Relaxed structures from a DFT study of V at the coincidence interface of Mo(110) with Ti-terminated TiN(111)

They can include metastable forms and reference structures, such as a clean host or a free molecule. Learned potentials proposed many of the starting structures, and made any amorphous part.

A slab (Mo83N39Ti52V, net moment 8.1 μB), relaxed in r2SCAN with the first 40 atoms held:
175
Lattice="7.2762 2.5725 0 -1.819 12.8626 0 0 0 33.65" pbc="T T F"
N 1.835 0.884 12.577
N 0.319 3.456 12.578
N 3.259 3.461 12.578
N 6.189 3.461 12.577
N 1.681 6.017 12.583
N 4.643 6.024 12.578
N 0.082 8.575 12.595
N 3.031 8.578 12.595
N 5.992 8.583 12.59
N -1.424 11.161 12.583
N 1.496 11.155 12.588
N 4.421 11.15 12.592
N 2.935 13.741 12.579
Ti 1.846 2.611 13.77
Ti 4.768 2.605 13.777
Ti 0.226 5.182 13.75
Ti 3.209 5.189 13.752
Ti 6.176 5.189 13.76
Ti 1.546 7.737 13.759
Ti 4.521 7.745 13.751
Ti -0.001 10.304 13.781
Ti 2.92 10.304 13.777
Ti 5.861 10.306 13.769
Ti -1.424 12.889 13.78
Ti 1.472 12.885 13.781
Ti 4.369 12.88 13.781
Mo 1.382 1.33 16.116
Mo 5.931 3.897 16.137
Mo -0.294 6.532 16.12
Mo 2.426 6.517 16.117
Mo 5.132 6.501 16.129
Mo -1.203 9.114 16.118
Mo 1.534 9.121 16.127
Mo 4.26 9.118 16.127
Mo 0.562 11.66 16.099
Mo 3.323 11.675 16.106
Mo 2.311 14.204 16.103
Mo 5.072 14.217 16.098
Mo 0.544 3.909 16.151
Mo 3.229 3.897 16.155
Ti 1.794 2.604 6.5
Ti 4.732 2.603 6.501
Ti 0.252 5.179 6.499
Ti 3.193 5.178 6.499
Ti 6.132 5.177 6.5
Ti 1.647 7.751 6.501
Ti 4.588 7.751 6.5
Ti 0.105 10.322 6.502
Ti 3.043 10.323 6.502
Ti 5.983 10.323 6.502
Ti -1.427 12.893 6.501
Ti 1.509 12.894 6.502
Ti 4.445 12.894 6.502
N 0.342 1.745 7.635
N 3.278 1.745 7.637
N 1.742 4.319 7.634
N 4.68 4.318 7.634
N 0.195 6.888 7.636
N 3.137 6.89 7.635
N 6.077 6.891 7.634
N 1.591 9.459 7.639
N 4.531 9.46 7.637
N 0.055 12.033 7.64
N 2.991 12.032 7.64
N 5.929 12.031 7.64
N 4.395 14.606 7.638
Ti 1.824 0.884 8.855
Ti 0.289 3.459 8.851
Ti 3.228 3.459 8.852
Ti 6.165 3.458 8.854
Ti 1.683 6.029 8.852
Ti 4.625 6.031 8.851
Ti 0.136 8.598 8.857
Ti 3.076 8.599 8.855
Ti 6.017 8.601 8.854
Ti -1.401 11.171 8.857
Ti 1.536 11.17 8.857
Ti 4.473 11.169 8.858
Ti 2.94 13.745 8.856
N 1.789 2.6 10.114
N 4.723 2.6 10.116
N 0.242 5.168 10.114
N 3.186 5.169 10.113
N 6.127 5.171 10.113
N 1.625 7.738 10.118
N 4.571 7.739 10.115
N 0.079 10.311 10.122
N 3.017 10.31 10.122
N 5.958 10.31 10.121
N -1.441 12.889 10.118
N 1.49 12.887 10.12
N 4.422 12.885 10.121
Ti 0.354 1.742 11.386
Ti 3.289 1.742 11.386
Ti 1.744 4.31 11.38
Ti 4.69 4.313 11.383
Ti 0.168 6.869 11.377
Ti 3.118 6.873 11.375
Ti 6.07 6.878 11.376
Ti 1.562 9.44 11.381
Ti 4.5 9.439 11.379
Ti 0.05 12.024 11.383
Ti 2.976 12.02 11.382
Ti 5.905 12.016 11.381
Ti 4.4 14.601 11.385
Mo 2.362 2.641 18.341
Mo 5.092 2.641 18.331
Mo 0.579 7.797 18.342
Mo -0.346 10.374 18.318
Mo 2.39 10.374 18.323
Mo 5.124 10.371 18.331
Mo -1.272 12.935 18.322
Mo 1.461 12.94 18.317
Mo 4.195 12.944 18.315
Mo -0.367 2.645 18.351
Mo 1.465 5.223 18.371
Mo 4.184 5.221 18.363
Mo 3.304 7.796 18.357
Mo 6.023 7.796 18.368
Mo 1.462 1.358 20.56
Mo 0.561 3.93 20.572
Mo 3.287 3.929 20.57
Mo 6.011 3.929 20.566
Mo -0.352 6.513 20.568
Mo 2.378 6.51 20.571
Mo 5.108 6.506 20.573
Mo -1.256 9.084 20.556
Mo 1.471 9.085 20.56
Mo 4.196 9.085 20.564
Mo 0.561 11.654 20.553
Mo 3.291 11.655 20.553
Mo 2.373 14.222 20.557
Mo 5.104 14.224 20.553
Mo -0.351 2.646 22.798
Mo 2.385 2.643 22.802
Mo 5.102 2.638 22.802
Mo 1.468 5.221 22.798
Mo 4.198 5.219 22.8
Mo 0.559 7.796 22.797
Mo 3.288 7.796 22.798
Mo 6.016 7.795 22.799
Mo -0.351 10.37 22.787
Mo 2.377 10.371 22.79
Mo 5.107 10.369 22.793
Mo -1.26 12.937 22.789
Mo 1.474 12.947 22.798
Mo 4.191 12.944 22.793
Mo 1.483 1.358 25.023
Mo 0.563 3.93 25.035
Mo 3.295 3.917 25.028
Mo 6.017 3.921 25.025
Mo -0.352 6.51 25.036
Mo 2.379 6.504 25.037
Mo 5.108 6.503 25.036
Mo -1.265 9.087 25.029
Mo 1.465 9.088 25.031
Mo 4.193 9.088 25.034
Mo 0.56 11.665 25.02
Mo 3.281 11.671 25.022
V 2.379 14.224 25.019
Mo 5.094 14.228 25.02
Mo -0.346 2.643 27.149
Mo 2.402 2.634 27.136
Mo 5.103 2.633 27.131
Mo -0.354 10.374 27.147
Mo 2.367 10.375 27.149
Mo -1.258 12.939 27.148
Mo 1.476 12.954 27.13
Mo 4.176 12.954 27.134
Mo 1.472 5.22 27.152
Mo 4.208 5.216 27.151
Mo 0.554 7.797 27.152
Mo 3.286 7.795 27.152
Mo 6.017 7.794 27.153
Mo 5.101 10.372 27.15

A slab (Mo83N39Ti52V, net moment 8.3 μB), relaxed in r2SCAN with the first 40 atoms held:
175
Lattice="7.2762 2.5725 0 -1.819 12.8626 0 0 0 33.65" pbc="T T F"
N 1.835 0.884 12.577
N 0.319 3.456 12.578
N 3.259 3.461 12.578
N 6.189 3.461 12.577
N 1.681 6.017 12.583
N 4.643 6.024 12.578
N 0.082 8.575 12.595
N 3.031 8.578 12.595
N 5.992 8.583 12.59
N -1.424 11.161 12.583
N 1.496 11.155 12.588
N 4.421 11.15 12.592
N 2.935 13.741 12.579
Ti 1.846 2.611 13.77
Ti 4.768 2.605 13.777
Ti 0.226 5.182 13.75
Ti 3.209 5.189 13.752
Ti 6.176 5.189 13.76
Ti 1.546 7.737 13.759
Ti 4.521 7.745 13.751
Ti -0.001 10.304 13.781
Ti 2.92 10.304 13.777
Ti 5.861 10.306 13.769
Ti -1.424 12.889 13.78
Ti 1.472 12.885 13.781
Ti 4.369 12.88 13.781
Mo 1.382 1.33 16.116
Mo 5.931 3.897 16.137
Mo -0.294 6.532 16.12
Mo 2.426 6.517 16.117
Mo 5.132 6.501 16.129
Mo -1.203 9.114 16.118
Mo 1.534 9.121 16.127
Mo 4.26 9.118 16.127
Mo 0.562 11.66 16.099
Mo 3.323 11.675 16.106
Mo 2.311 14.204 16.103
Mo 5.072 14.217 16.098
Mo 0.544 3.909 16.151
Mo 3.229 3.897 16.155
Ti 1.795 2.604 6.5
Ti 4.732 2.603 6.501
Ti 0.252 5.179 6.499
Ti 3.192 5.178 6.499
Ti 6.132 5.177 6.5
Ti 1.647 7.751 6.5
Ti 4.588 7.751 6.5
Ti 0.105 10.322 6.502
Ti 3.043 10.323 6.502
Ti 5.983 10.323 6.501
Ti -1.427 12.893 6.501
Ti 1.509 12.894 6.502
Ti 4.445 12.894 6.502
N 0.342 1.745 7.635
N 3.278 1.745 7.637
N 1.742 4.319 7.634
N 4.68 4.319 7.634
N 0.196 6.888 7.636
N 3.137 6.89 7.635
N 6.078 6.891 7.634
N 1.591 9.459 7.639
N 4.531 9.46 7.637
N 0.055 12.032 7.64
N 2.991 12.032 7.64
N 5.929 12.031 7.64
N 4.395 14.606 7.638
Ti 1.824 0.884 8.855
Ti 0.289 3.459 8.851
Ti 3.228 3.459 8.852
Ti 6.165 3.458 8.854
Ti 1.683 6.03 8.852
Ti 4.625 6.031 8.851
Ti 0.136 8.598 8.857
Ti 3.076 8.599 8.855
Ti 6.017 8.601 8.854
Ti -1.401 11.171 8.857
Ti 1.536 11.17 8.857
Ti 4.473 11.169 8.858
Ti 2.94 13.745 8.856
N 1.789 2.6 10.114
N 4.723 2.6 10.116
N 0.242 5.168 10.114
N 3.186 5.169 10.113
N 6.127 5.171 10.113
N 1.625 7.738 10.118
N 4.571 7.739 10.115
N 0.079 10.311 10.122
N 3.017 10.31 10.122
N 5.958 10.31 10.121
N -1.441 12.889 10.118
N 1.49 12.887 10.12
N 4.422 12.885 10.121
Ti 0.354 1.743 11.386
Ti 3.289 1.742 11.386
Ti 1.744 4.31 11.38
Ti 4.69 4.313 11.383
Ti 0.168 6.869 11.377
Ti 3.118 6.873 11.375
Ti 6.07 6.878 11.377
Ti 1.562 9.44 11.381
Ti 4.5 9.439 11.379
Ti 0.05 12.024 11.383
Ti 2.976 12.02 11.382
Ti 5.905 12.016 11.381
Ti 4.4 14.601 11.385
Mo 2.362 2.64 18.342
Mo 5.092 2.642 18.33
Mo 0.579 7.797 18.343
Mo -0.345 10.374 18.317
Mo 2.39 10.374 18.323
Mo 5.124 10.371 18.33
Mo -1.272 12.935 18.321
Mo 1.461 12.94 18.316
Mo 4.195 12.944 18.316
Mo -0.367 2.645 18.35
Mo 1.465 5.223 18.37
Mo 4.184 5.222 18.364
Mo 3.304 7.796 18.357
Mo 6.024 7.797 18.368
Mo 1.462 1.36 20.559
Mo 0.561 3.932 20.572
Mo 3.287 3.93 20.57
Mo 6.012 3.93 20.565
Mo -0.351 6.511 20.567
Mo 2.378 6.511 20.573
Mo 5.109 6.505 20.572
Mo -1.256 9.083 20.558
Mo 1.471 9.085 20.56
Mo 4.198 9.085 20.565
Mo 0.56 11.653 20.552
Mo 3.292 11.654 20.553
Mo 2.374 14.222 20.557
Mo 5.104 14.225 20.551
Mo -0.349 2.649 22.802
Mo 2.379 2.649 22.799
Mo 5.107 2.646 22.796
Mo 1.471 5.225 22.802
Mo 4.199 5.222 22.802
Mo 0.562 7.799 22.801
Mo 3.291 7.795 22.797
Mo 6.02 7.797 22.801
Mo -0.354 10.368 22.787
Mo 2.378 10.368 22.786
Mo 5.11 10.368 22.792
Mo -1.262 12.936 22.794
Mo 1.466 12.939 22.789
Mo 4.194 12.936 22.794
Mo 1.471 1.361 25.035
Mo 0.561 3.935 25.041
Mo 3.29 3.933 25.042
Mo 6.018 3.933 25.037
Mo -0.352 6.511 25.038
Mo 2.379 6.512 25.042
Mo 5.107 6.508 25.04
Mo -1.261 9.083 25.034
Mo 1.469 9.089 25.028
Mo 4.194 9.086 25.037
Mo 3.285 11.649 25.025
Mo 0.562 11.651 25.031
Mo 2.378 14.222 25.035
Mo 5.109 14.224 25.031
V 2.374 10.368 27.088
Mo -0.346 2.649 27.16
Mo 2.383 2.649 27.158
Mo 5.117 2.643 27.159
Mo 1.464 5.228 27.159
Mo 4.202 5.221 27.159
Mo 0.566 7.821 27.154
Mo 3.282 7.814 27.152
Mo 6.018 7.801 27.159
Mo -0.341 10.371 27.153
Mo 5.094 10.364 27.153
Mo -1.259 12.933 27.157
Mo 1.474 12.921 27.152
Mo 4.187 12.914 27.152

A slab (Mo84N39Ti52V, net moment 7.3 μB), relaxed in r2SCAN with the first 40 atoms held:
176
Lattice="7.2762 2.5725 0 -1.819 12.8626 0 0 0 33.65" pbc="T T F"
N 1.835 0.884 12.577
N 0.319 3.456 12.578
N 3.259 3.461 12.578
N 6.189 3.461 12.577
N 1.681 6.017 12.583
N 4.643 6.024 12.578
N 0.082 8.575 12.595
N 3.031 8.578 12.595
N 5.992 8.583 12.59
N -1.424 11.161 12.583
N 1.496 11.155 12.588
N 4.421 11.15 12.592
N 2.935 13.741 12.579
Ti 1.846 2.611 13.77
Ti 4.768 2.605 13.777
Ti 0.226 5.182 13.75
Ti 3.209 5.189 13.752
Ti 6.176 5.189 13.76
Ti 1.546 7.737 13.759
Ti 4.521 7.745 13.751
Ti -0.001 10.304 13.781
Ti 2.92 10.304 13.777
Ti 5.861 10.306 13.769
Ti -1.424 12.889 13.78
Ti 1.472 12.885 13.781
Ti 4.369 12.88 13.781
Mo 1.382 1.33 16.116
Mo 5.931 3.897 16.137
Mo -0.294 6.532 16.12
Mo 2.426 6.517 16.117
Mo 5.132 6.501 16.129
Mo -1.203 9.114 16.118
Mo 1.534 9.121 16.127
Mo 4.26 9.118 16.127
Mo 0.562 11.66 16.099
Mo 3.323 11.675 16.106
Mo 2.311 14.204 16.103
Mo 5.072 14.217 16.098
Mo 0.544 3.909 16.151
Mo 3.229 3.897 16.155
V -1.352 11.21 4.495
Ti 1.795 2.597 6.493
Ti 4.755 2.585 6.489
Ti 0.246 5.189 6.493
Ti 3.2 5.173 6.486
Ti 6.138 5.17 6.498
Ti 1.637 7.755 6.496
Ti 4.595 7.756 6.487
Ti 0.064 10.348 6.518
Ti 3.035 10.327 6.504
Ti 5.982 10.352 6.487
Ti -1.426 12.848 6.518
Ti 1.483 12.872 6.484
Ti 4.477 12.916 6.513
N 3.283 1.739 7.617
N 0.343 1.756 7.632
N 1.742 4.315 7.62
N 4.683 4.311 7.623
N 0.19 6.893 7.63
N 3.136 6.89 7.62
N 6.078 6.888 7.626
N 1.601 9.454 7.635
N 4.53 9.466 7.623
N 2.975 12.028 7.627
N 0.056 12.034 7.681
N 5.927 12.031 7.674
N 4.392 14.604 7.674
Ti 0.291 3.465 8.847
Ti 3.23 3.456 8.841
Ti 1.685 6.03 8.844
Ti 4.624 6.028 8.842
Ti 3.081 8.595 8.849
Ti 6.015 8.604 8.846
Ti 1.824 0.898 8.852
Ti 6.166 3.467 8.856
Ti 0.145 8.593 8.861
Ti -1.405 11.17 8.903
Ti 1.542 11.159 8.861
Ti 4.461 11.166 8.855
Ti 2.927 13.734 8.852
N 1.79 2.604 10.112
N 4.723 2.599 10.112
N 0.242 5.171 10.11
N 3.187 5.168 10.107
N 6.127 5.175 10.11
N 1.628 7.735 10.116
N 4.574 7.737 10.111
N 0.082 10.306 10.133
N 3.017 10.305 10.124
N 5.956 10.31 10.118
N -1.442 12.896 10.126
N 1.486 12.886 10.12
N 4.415 12.882 10.129
Ti 0.354 1.741 11.384
Ti 3.289 1.744 11.386
Ti 1.744 4.31 11.377
Ti 4.688 4.314 11.381
Ti 0.168 6.866 11.375
Ti 3.118 6.873 11.372
Ti 6.07 6.878 11.373
Ti 1.561 9.44 11.38
Ti 4.5 9.437 11.377
Ti 0.051 12.025 11.384
Ti 2.979 12.022 11.382
Ti 5.905 12.012 11.383
Ti 4.397 14.602 11.388
Mo 2.362 2.641 18.341
Mo 5.092 2.641 18.331
Mo 0.579 7.797 18.343
Mo -0.346 10.374 18.319
Mo 2.39 10.373 18.323
Mo 5.124 10.371 18.331
Mo -1.272 12.935 18.322
Mo 1.461 12.94 18.317
Mo 4.195 12.944 18.316
Mo -0.367 2.645 18.351
Mo 1.465 5.224 18.371
Mo 4.184 5.221 18.363
Mo 3.304 7.796 18.357
Mo 6.023 7.797 18.369
Mo 1.462 1.359 20.56
Mo 0.561 3.931 20.572
Mo 3.287 3.93 20.569
Mo 6.012 3.93 20.565
Mo -0.352 6.513 20.569
Mo 2.378 6.511 20.572
Mo 5.108 6.507 20.573
Mo -1.256 9.084 20.556
Mo 1.471 9.085 20.56
Mo 4.197 9.086 20.565
Mo 0.56 11.652 20.552
Mo 3.291 11.654 20.553
Mo 2.373 14.223 20.556
Mo 5.105 14.224 20.553
Mo -0.35 2.649 22.801
Mo 2.379 2.648 22.799
Mo 5.108 2.648 22.796
Mo 1.469 5.223 22.801
Mo 4.198 5.223 22.802
Mo 0.559 7.796 22.798
Mo 3.288 7.796 22.799
Mo 6.017 7.796 22.8
Mo -0.351 10.367 22.791
Mo 2.378 10.368 22.793
Mo 5.107 10.369 22.796
Mo -1.259 12.938 22.794
Mo 1.469 12.938 22.792
Mo 4.197 12.939 22.791
Mo 1.47 1.361 25.035
Mo 0.56 3.934 25.041
Mo 3.29 3.934 25.039
Mo 6.018 3.933 25.037
Mo -0.352 6.51 25.04
Mo 2.377 6.509 25.041
Mo 5.107 6.508 25.041
Mo -1.261 9.083 25.035
Mo 1.467 9.084 25.036
Mo 4.195 9.083 25.038
Mo 0.559 11.654 25.032
Mo 3.287 11.655 25.033
Mo 2.379 14.225 25.034
Mo 5.107 14.226 25.033
Mo -0.346 2.65 27.163
Mo 2.382 2.649 27.163
Mo 5.11 2.649 27.162
Mo 1.47 5.223 27.163
Mo 4.2 5.223 27.163
Mo 0.556 7.796 27.162
Mo 3.286 7.796 27.162
Mo 6.016 7.796 27.163
Mo -0.353 10.368 27.161
Mo 2.375 10.368 27.161
Mo 5.103 10.369 27.162
Mo -1.258 12.939 27.161
Mo 1.469 12.939 27.161
Mo 4.196 12.939 27.161

A slab (Mo84N39Ti52V, net moment 3.2 μB), relaxed in r2SCAN with the first 40 atoms held:
176
Lattice="7.2762 2.5725 0 -1.819 12.8626 0 0 0 33.65" pbc="T T F"
N 1.835 0.884 12.577
N 0.319 3.456 12.578
N 3.259 3.461 12.578
N 6.189 3.461 12.577
N 1.681 6.017 12.583
N 4.643 6.024 12.578
N 0.082 8.575 12.595
N 3.031 8.578 12.595
N 5.992 8.583 12.59
N -1.424 11.161 12.583
N 1.496 11.155 12.588
N 4.421 11.15 12.592
N 2.935 13.741 12.579
Ti 1.846 2.611 13.77
Ti 4.768 2.605 13.777
Ti 0.226 5.182 13.75
Ti 3.209 5.189 13.752
Ti 6.176 5.189 13.76
Ti 1.546 7.737 13.759
Ti 4.521 7.745 13.751
Ti -0.001 10.304 13.781
Ti 2.92 10.304 13.777
Ti 5.861 10.306 13.769
Ti -1.424 12.889 13.78
Ti 1.472 12.885 13.781
Ti 4.369 12.88 13.781
Mo 1.382 1.33 16.116
Mo 5.931 3.897 16.137
Mo -0.294 6.532 16.12
Mo 2.426 6.517 16.117
Mo 5.132 6.501 16.129
Mo -1.203 9.114 16.118
Mo 1.534 9.121 16.127
Mo 4.26 9.118 16.127
Mo 0.562 11.66 16.099
Mo 3.323 11.675 16.106
Mo 2.311 14.204 16.103
Mo 5.072 14.217 16.098
Mo 0.544 3.909 16.151
Mo 3.229 3.897 16.155
V -1.34 11.182 4.486
Ti 1.794 2.596 6.492
Ti 4.757 2.583 6.481
Ti 0.249 5.187 6.493
Ti 3.196 5.175 6.486
Ti 6.136 5.171 6.494
Ti 1.64 7.755 6.492
Ti 4.593 7.753 6.489
Ti 0.067 10.346 6.528
Ti 3.035 10.332 6.496
Ti 5.981 10.356 6.478
Ti -1.423 12.85 6.523
Ti 1.487 12.873 6.479
Ti 4.476 12.915 6.52
N 3.281 1.74 7.617
N 0.342 1.755 7.631
N 1.742 4.316 7.621
N 4.682 4.313 7.62
N 0.192 6.893 7.625
N 3.137 6.89 7.621
N 6.079 6.89 7.625
N 1.6 9.454 7.634
N 4.531 9.464 7.62
N 2.978 12.028 7.631
N 0.057 12.034 7.68
N 5.927 12.031 7.675
N 4.393 14.605 7.673
Ti 0.291 3.464 8.846
Ti 3.23 3.457 8.84
Ti 1.686 6.03 8.844
Ti 4.626 6.03 8.842
Ti 3.079 8.596 8.848
Ti 6.017 8.605 8.845
Ti 1.825 0.895 8.856
Ti 6.165 3.467 8.856
Ti 0.143 8.592 8.861
Ti -1.404 11.17 8.904
Ti 1.541 11.162 8.862
Ti 4.465 11.163 8.857
Ti 2.927 13.738 8.854
N 1.79 2.604 10.111
N 4.722 2.599 10.111
N 0.242 5.17 10.109
N 3.187 5.169 10.107
N 6.127 5.175 10.11
N 1.629 7.735 10.116
N 4.574 7.738 10.111
N 0.082 10.306 10.132
N 3.017 10.305 10.123
N 5.957 10.309 10.118
N -1.441 12.896 10.125
N 1.487 12.886 10.12
N 4.415 12.882 10.128
Ti 0.354 1.742 11.385
Ti 3.289 1.744 11.385
Ti 1.744 4.31 11.377
Ti 4.688 4.314 11.38
Ti 0.168 6.866 11.375
Ti 3.118 6.873 11.372
Ti 6.07 6.878 11.373
Ti 1.561 9.44 11.38
Ti 4.5 9.437 11.377
Ti 0.052 12.025 11.386
Ti 2.979 12.021 11.381
Ti 5.905 12.013 11.384
Ti 4.397 14.602 11.388
Mo 2.362 2.641 18.341
Mo 5.092 2.641 18.331
Mo 0.579 7.797 18.343
Mo -0.346 10.374 18.319
Mo 2.39 10.373 18.323
Mo 5.124 10.371 18.331
Mo -1.272 12.935 18.322
Mo 1.461 12.939 18.317
Mo 4.195 12.944 18.316
Mo -0.367 2.645 18.351
Mo 1.465 5.224 18.371
Mo 4.184 5.221 18.363
Mo 3.304 7.796 18.357
Mo 6.023 7.797 18.369
Mo 1.462 1.359 20.56
Mo 0.561 3.931 20.572
Mo 3.287 3.93 20.569
Mo 6.012 3.93 20.565
Mo -0.352 6.513 20.569
Mo 2.378 6.51 20.572
Mo 5.108 6.507 20.573
Mo -1.256 9.083 20.556
Mo 1.471 9.085 20.56
Mo 4.197 9.086 20.565
Mo 0.56 11.652 20.552
Mo 3.291 11.654 20.553
Mo 2.373 14.223 20.556
Mo 5.105 14.224 20.553
Mo -0.35 2.649 22.801
Mo 2.379 2.648 22.799
Mo 5.108 2.648 22.796
Mo 1.469 5.223 22.801
Mo 4.198 5.222 22.802
Mo 0.559 7.796 22.798
Mo 3.288 7.796 22.799
Mo 6.017 7.796 22.8
Mo -0.351 10.367 22.791
Mo 2.377 10.368 22.793
Mo 5.106 10.368 22.796
Mo -1.259 12.938 22.794
Mo 1.469 12.938 22.792
Mo 4.197 12.939 22.791
Mo 1.47 1.361 25.036
Mo 0.56 3.934 25.041
Mo 3.29 3.934 25.039
Mo 6.019 3.933 25.037
Mo -0.352 6.51 25.04
Mo 2.377 6.509 25.041
Mo 5.107 6.508 25.041
Mo -1.261 9.083 25.035
Mo 1.467 9.084 25.036
Mo 4.195 9.083 25.038
Mo 0.559 11.654 25.032
Mo 3.287 11.655 25.033
Mo 2.379 14.225 25.034
Mo 5.107 14.226 25.033
Mo -0.346 2.65 27.163
Mo 2.382 2.649 27.163
Mo 5.11 2.649 27.162
Mo 1.471 5.223 27.163
Mo 4.201 5.223 27.163
Mo 0.556 7.796 27.162
Mo 3.286 7.796 27.162
Mo 6.016 7.796 27.163
Mo -0.353 10.368 27.161
Mo 2.375 10.368 27.161
Mo 5.103 10.369 27.162
Mo -1.258 12.939 27.161
Mo 1.469 12.939 27.16
Mo 4.196 12.939 27.161
